unsupported 8-cation-layer HfO2 (100) slab cleaved from the tetragonal P42/nmc phase, orientation given for a 3.6 × 3.6 × 5.2 Å bulk cell, each surface carrying 3 adsorbed NH3 per 37 Å² by r²SCAN+rVV10 (remark: not checked against measurements; some molecules are loosely bound and turn easily; sensitive to the arrangement of H) => average Bader charge per cation in cation layer 1 from the higher-E_vac surface 2.63 e, average Bader charge per cation in cation layer 2 from the higher-E_vac surface 2.67 e, average Bader charge per cation in cation layer 3 from the higher-E_vac surface 2.67 e, average Bader charge per cation in cation layer 4 from the higher-E_vac surface 2.68 e, average Bader charge per cation in cation layer 5 from the higher-E_vac surface 2.68 e, average Bader charge per cation in cation layer 6 from the higher-E_vac surface 2.67 e